First-principles data

Task: estimate the DFT-HSE06 result for Ti<sub>2</sub>Si (I4/mcm).
Answer: average DOS within approximately ±0.2 eV of the Fermi level 0.329 states/eV per atom

Task: estimate the HSE03 result for a (100) slab of Ba<sub>2</sub>ScO<sub>4</sub> (I4/mmm) (6.2 Å film).
Answer: average DOS within approximately ±0.2 eV of the Fermi level 0.852 states/eV per atom

Q: What does DFT-PBEsol give for a (110) slab of WRu<sub>2</sub>Si (P4/mmm) (6.0 Å film)?
A: The average DOS within approximately ±0.2 eV of the Fermi level is 0.746 states/eV per atom.

Task: estimate the WC result for a (110) slab of AgInSn (F-43m) (11.7 Å film).
Answer: average DOS within approximately ±0.2 eV of the Fermi level 0.492 states/eV per atom

Task: estimate the DFT-r2SCAN result for a (101) slab of VCo<sub>4</sub>Al<sub>5</sub> (P4/mmm) (8.3 Å film) (remark: doubtful).
Answer: average DOS within approximately ±0.2 eV of the Fermi level 0.378 states/eV per atom, spin polarization P close to the Fermi level 9.83 % and highest spin magnetic moment among all atomic sites 1.716 μB

Task: estimate the DFT-r2SCAN result for the (101) surface of IrRh4Al5 (P4/mmm) (11.7 Å film).
Answer: average DOS within approximately ±0.2 eV of the Fermi level 0.399 states/eV per atom

Q: What does DFT-PBEsol give for a (001)-oriented film of Ti<sub>3</sub>Zn<sub>2</sub>O (about 8 Å thick (on the ordered crystal's own axes), with Zr for the outermost Ti)?
A: The average DOS within approximately ±0.2 eV of the Fermi level is 0.853 states/eV per atom.

Q: What does DFT-r2SCAN give for a (311) slab of CaTl<sub>3</sub> (Pm-3m) (4.3 Å film)?
A: The average DOS within approximately ±0.2 eV of the Fermi level is 0.773 states/eV per atom.

Q: What does optB88-vdW give for a sheet of Ta2CSeTe (P3m1) (1 layer)?
A: The average DOS within approximately ±0.2 eV of the Fermi level is 0.197 states/eV per atom.

Task: estimate the DFT-HSE06 result for a (0001) slab of NiSn<sub>3</sub> (P6<sub>3</sub>/m) (5.9 Å film) (remark: doubtful).
Answer: average DOS within approximately ±0.2 eV of the Fermi level 0.430 states/eV per atom

Task: estimate the HSEsol result for a (110) slab of Ti<sub>4</sub>Nb<sub>4</sub>Ir (I4/mmm) (13.6 Å film).
Answer: average DOS within approximately ±0.2 eV of the Fermi level 0.997 states/eV per atom

Task: estimate the DFT-PBEsol result for a (100) slab of ZrSi<sub>2</sub> (Cmcm) (7.3 Å film).
Answer: average DOS within approximately ±0.2 eV of the Fermi level 0.723 states/eV per atom

Task: estimate the DFT-r2SCAN result for a (10-10) slab of Sr<sub>2</sub>PtIn<sub>6</sub> (P-3m1) (17.1 Å film) (remark: doubtful).
Answer: average DOS within approximately ±0.2 eV of the Fermi level 0.508 states/eV per atom

Q: What does TASK give for the (100) surface of LaScRhSi2 (I-4m2) (6.2 Å film)?
A: The average DOS within approximately ±0.2 eV of the Fermi level is 0.539 states/eV per atom.

Q: What does HSE12s give for a (10-10) slab of Hf<sub>3</sub>Co<sub>2</sub>Au<sub>3</sub> (P-62m) (6.0 Å film)?
A: The average DOS within approximately ±0.2 eV of the Fermi level is 0.478 states/eV per atom.

Task: estimate the BLYP result for a (100) slab of LaRuGe<sub>3</sub> (I4mm) (4.4 Å film).
Answer: average DOS within approximately ±0.2 eV of the Fermi level 0.564 states/eV per atom

Task: estimate the HSE12s result for the (10-10) surface of Cu5Si (P-62m) (3.8 Å film).
Answer: average DOS within approximately ±0.2 eV of the Fermi level 0.262 states/eV per atom

Q: What does r2SCAN+SOC give for a (110) slab of Ba<sub>3</sub>Ga<sub>2</sub>Si<sub>4</sub> (C2/m) (7.9 Å film)?
A: The average DOS within approximately ±0.2 eV of the Fermi level is 0.400 states/eV per atom.

Task: estimate the DFT-r2SCAN result for Ti<sub>4</sub>MoC<sub>4</sub> (I4/m).
Answer: average DOS within approximately ±0.2 eV of the Fermi level 0.437 states/eV per atom

Q: What does DFT-r2SCAN give for a (100) slab of Ta<sub>2</sub>Co<sub>2</sub>Al (P4/mbm) (10.2 Å film)?
A: The average DOS within approximately ±0.2 eV of the Fermi level is 0.715 states/eV per atom.

Task: estimate the r2SCAN+SOC result for Ir<sub>3</sub>Pt (I4/mmm).
Answer: average DOS within approximately ±0.2 eV of the Fermi level 1.049 states/eV per atom and ⟨v<sub>F</sub>⟩ 4.524 10⁵ m/s

Q: What does DFT-PBEsol give for a (100) slab of Ta<sub>2</sub>CoSi<sub>2</sub> (C2/m) (16.8 Å film)?
A: The average DOS within approximately ±0.2 eV of the Fermi level is 0.606 states/eV per atom.

Task: estimate the vdW-DF3-opt1 result for a (010) slab of TaW<sub>2</sub>Mo (Immm) (6.7 Å film).
Answer: average DOS within approximately ±0.2 eV of the Fermi level 0.987 states/eV per atom

Task: estimate the BEEF-vdW result for Mg<sub>2</sub>La<sub>3</sub>Au<sub>3</sub>Sn (Amm2).
Answer: average DOS within approximately ±0.2 eV of the Fermi level 0.638 states/eV per atom

Task: estimate the DFT-HSE06 result for Ag<sub>5</sub>Se (P-62m).
Answer: average DOS within approximately ±0.2 eV of the Fermi level 0.153 states/eV per atom

Task: estimate the BEEF-vdW result for the (10-10) surface of CoCuSn6 (R-3) (7.0 Å film).
Answer: average DOS within approximately ±0.2 eV of the Fermi level 0.507 states/eV per atom

Task: estimate the DFT-HSE06 result for the (101) surface of RhIn2 (I4/mcm) (8.6 Å film) (remark: doubtful: the cells may differ in a second way, such as a distortion that only some of them made, so their differences needn't come from the stated change).
Answer: average DOS within approximately ±0.2 eV of the Fermi level 0.564 states/eV per atom

Q: What does HISS give for a (11-20)-oriented film of Mg<sub>4</sub>Pt<sub>2</sub>GaGe (about 11 Å thick (on the ordered crystal's own axes), with Ag for the outermost Mg) (remark: doubtful)?
A: The average DOS within approximately ±0.2 eV of the Fermi level is 0.392 states/eV per atom.

Task: estimate the DFT-HSE06 result for a (010)-oriented film of Sc<sub>2</sub>ZrNiAu<sub>2</sub>Al<sub>3</sub> (about 12 Å thick ({10-10} on the underlying hexagonal axes), with Cu for the outermost Au).
Answer: average DOS within approximately ±0.2 eV of the Fermi level 0.453 states/eV per atom

Q: What does HISS give for a (110)-oriented film of Fe<sub>3</sub>PtNi<sub>2</sub> (about 7 Å thick (on the ordered crystal's own axes), with Ru for the outermost Fe)?
A: The average DOS within approximately ±0.2 eV of the Fermi level is 0.303 states/eV per atom, the spin polarization P close to the Fermi level is -30.50 % and the highest spin magnetic moment among all atomic sites is 3.341 μB.

Q: What does SG4 give for a (11-20) slab of ZrTiAs<sub>2</sub> (P-3m1) (9.2 Å film)?
A: The average DOS within approximately ±0.2 eV of the Fermi level is 0.663 states/eV per atom.

Q: What does EV93 give for LaZn<sub>2</sub>GaGe (Imm2)?
A: The average DOS within approximately ±0.2 eV of the Fermi level is 0.287 states/eV per atom.